Calculated properties

crystal; space group; theory; theoretical band gap [eV]
AlInHg₂Cl₄; Cm, #8; HSE06; 1.23